[r2SCAN] K3Nb2O9Ta (Amm2), +1.5% biaxial strain in the (100) plane: mean electron mass = 0.56 electron masses
[PBE+D3(BJ)] GaIn3SSe3 (P3m1), +1.5% biaxial strain in the (0001) plane (remark: doubtful: the gap is so narrow that the bands may be inverted): mean electron mass = 0.06 electron masses